Simulation summary

Q: What does r²SCAN give for a Ga atom (neighbours O at 1.83, 1.83, 1.88 and 1.90 Å; nearest metal Ga at 2.99 Å; 2.45 Å from the defect) at interstitial H (charge 0; as unbonded H; nearest metals Ga at 2.4 Å, Ga at 2.4 Å, Ga at 2.5 Å, Ga at 2.7 Å and Ga at 3.0 Å) in Ga2O3 in the amorphous phase (remark: a learned potential made the glass; this form is never the stable one in HSE06)?
A: The s-projected atomic spin population (PAW sphere) is -0.003 electrons, the p-orbital spin population in the atom's PAW sphere is -0.005 electrons and the spin-up minus spin-down d occupation in the atom's PAW sphere is 0.001 electrons.

Q: What does DD-PBE0 give for an O vacancy in amorphous InGaZnO4 (cooled at 270 K/ps) (remark: a learned potential made the glass; may be too deep; leaves out levels buried in the valence band; some of its traps are shallow in r2SCAN, and may ionise in a larger cell)?
A: The site-to-site spread (SD) of the occupied defect Kohn-Sham eigenvalue, charge state 0 is 0.43 eV.

Task: estimate the transition-state theory on ωB97M-V//r2SCAN+rVV10 result for the reaction [C2H3O2]* + Hf(MeCp)2Me(OMe) → Me* + [C2H3O2]Hf(MeCp)2(OMe) (Hf(MeCp)2Me(OMe) = methoxo(methyl)bis(methylcyclopentadienyl)hafnium) at a full inhibitor layer of acetic acid (bound by AcOH + OH* → C2H3O2* + H2O; 3.4 per nm²) on OH-terminated amorphous SiO2 (4.1 OH nm⁻²) (10 Pa gas pressure, 1.45 nm² cell) (remark: not checked against measurements; an unconfirmed saddle; one patch of a glass that a learned potential made; the separated products may be too high; the slab has a lower form; with estimated vibrations).
Answer: common logarithm of the net per-site reaction rate in s⁻¹ at 150 °C, competition from other reactions ignored -14.9, common logarithm of the net per-site reaction rate in s⁻¹ at 250 °C, competition from other reactions ignored -12.7 and common logarithm of the net per-site reaction rate in s⁻¹ at 350 °C, competition from other reactions ignored -11.2

Task: estimate the r2SCAN on r2SCAN+rVV10 geometries result for Si on the Ga site at the 180° domain boundary on the (10-10) plane in wurtzite GaN (IDB*-type inversion domain wall (zigzag), defect in the +1 charge state, areal defect density 1/99 Å⁻², flat-wall migration) (remark: not checked against measurements; uncorrected for its images' field, which can attract the wall).
Answer: energy barrier for the domain wall to step through the defect in the easier direction 3.797 eV, harder-direction activation barrier for a domain-wall step across the defect 3.958 eV, overall DW propagation barrier across the defect site (easier direction) 3.797 eV and overall activation energy for the domain wall to cross the defect, harder direction 3.958 eV

Task: estimate the r2SCAN+rVV10 result for InMe3 on the adsorbate-free Pt(111) surface (coverage 0.94 per nm², reacted: split into InCH3 (on Pt) and 2 × CH3 (on Pt), 2 In-C bonds opened) (remark: this method missed its lab check).
Answer: ΔE_ads, reactive, from the gas phase (exothermic < 0) -4.36 eV

Q: What does r2SCAN+rVV10//rev-vdW-DF2 give for the reaction Ir(cod)Cp(g) + 1/4 CH3OH(g) → Ir(s) + cod(g) + CpH(g) + 1/4 CO(g) (cod: 1,5-cyclooctadiene) (remark: this method missed its lab check, putting depositions too far uphill)?
A: The E_elec(products) − E_elec(reactants) is 0.37 eV, the reaction Gibbs energy at 200 °C with all gaseous species at partial pressures of 1 bar is -0.61 eV, the reaction Gibbs energy at 300 °C with all gaseous species at partial pressures of 1 bar is -0.81 eV and the reaction Gibbs energy at 400 °C with all gaseous species at partial pressures of 1 bar is -1.00 eV.

Task: estimate the PBEsol result for an anatase cell of 16 TiO2 units with 1 of its titanium atoms replaced by tin (space group P-4m2, zero stress, ideal anatase axes with a ≤ b) (remark: the same calculation in r2SCAN+rVV10 missed its lab check).
Answer: soft-mode frequency ωs in the a direction 231 1/cm, soft phonon frequency for polarization along b 231 1/cm, soft TO mode frequency for E ∥ c 314 1/cm, proportion of the ionic dielectric response along a arising from the soft phonon 0.59, soft-mode fraction of the ionic dielectric constant along b 0.59 and soft-mode dielectric strength normalised to the sum over all polar phonons (E ∥ c) 0.68

Q: What does HSE06 on r2SCAN geometries give for an H atom (neighbours Ga at 1.63 Å (which has 4 O), Zn at 1.66 Å (3 O); nearest O at 2.55 and 2.62 Å) at an O vacancy holding one H (charge 0; as H on metal; the missing O was bonded to 2 Ga and 1 Zn; nearest metals Zn at 1.8 Å, Ga at 1.8 Å, Ga at 2.4 Å, Ga at 3.0 Å and Ga at 3.3 Å) in amorphous Ga-Zn-O with Ga:Zn = 2:1 (remark: not checked against measurements; a learned potential made the glass; this form is never the stable one in HSE06)?
A: The ¹H Fermi contact hyperfine coupling is 3.6 MHz, the smallest-magnitude principal value of the ¹H hyperfine tensor is 2.2 MHz, the intermediate-magnitude principal value of the ¹H hyperfine tensor is 2.9 MHz and the principal ¹H hyperfine coupling constant of greatest magnitude is 5.7 MHz.

Q: What does r2SCAN+rVV10 give for the reaction O-H* + HfCp2Cl2 → O-Hf(C5H5)2Cl* + HCl (HfCp2Cl2 = dichlorobis(cyclopentadienyl)hafnium) at a full inhibitor layer of (dimethylamino)trimethylsilane (bound by SiMe3(NMe2) + H* → SiC3H9* + C2H7N; 2.5 per nm²), less one molecule per cell, on OH-terminated amorphous HfO2 (6.7 OH nm⁻²) (cell footprint 1.19 nm²) (remark: not checked against measurements; from a constrained structure, not a true saddle; one patch of a glass that a learned potential made)?
A: The energy of the transition state with respect to the separated reactants is 0.42 eV, the activation barrier from the adsorbed state is 1.48 eV and the shift of the transition-state energy by the inhibitor, inhibited less uninhibited surface, each at its best site is 0.97 eV.

Q: What does r²SCAN give for the Σ43 (335)[1-10] symmetric tilt grain boundary in fcc Rh (remark: not checked against measurements; a lower structure may exist; may depend on the cell's size)?
A: The work of separation into two free surfaces is 3.88 J/m².

Task: estimate the transition-state theory on r2SCAN+rVV10 result for one Ne atom in amorphous Si46N32C26H28 (SiCN:H, [H] = 21 at.%) (in the ring of 8 Si, 4 C and 4 N atoms forming one cell's bottleneck, centered 1.64 Å from the closest atom of the undeformed glass, with a closest contact of 1.97 Å between Ne and H) (remark: not checked against measurements; the glass is a bond-switching model; the top is approximate, as no saddle converged; uncertain by an order of magnitude or more; a real film may be far more permeable).
Answer: log₁₀[P/(mol m⁻¹ s⁻¹ Pa⁻¹)] (that cell, dilute gas, 25 °C) -26.2, log₁₀[P/(mol m⁻¹ s⁻¹ Pa⁻¹)] (that cell, dilute gas, 200 °C) -21.6 and log₁₀[P/(mol m⁻¹ s⁻¹ Pa⁻¹)] (that cell, dilute gas, 400 °C) -19.3

Q: What does scalar-relativistic LDA give for an isolated neutral Mo–Pd atom pair (lowest electronic state found, relative to the separated-atom limit) (remark: not checked against measurements)?
A: The two-body interaction energy at 0.3 Å separation is 11300.3 eV, the two-body interaction energy at 0.35 Å separation is 7761.3 eV, the two-body interaction energy at 0.4 Å separation is 5370.1 eV, the two-body interaction energy at 0.45 Å separation is 3792.8 eV, the two-body interaction energy at 0.5 Å separation is 2771.2 eV and the two-body interaction energy at 0.6 Å separation is 1580.8 eV.